r²SCAN predicts that the C_O defect in bixbyite In₂O₃ (space group Ia3̄) (charge state -1, 1 unpaired electron) has an off-centre shift of carbon relative to the lattice site of 0.13 Å.
r²SCAN gives C on Ga's site in zinc-blende GaAs (space group F-43m) (charge -1) an off-centre shift of carbon relative to the lattice site of 0.00 Å.
r²SCAN gives the C_B defect in B1 N1 (space group F4̄3m) (q = +1) an off-centre shift of carbon relative to the lattice site of 0.00 Å.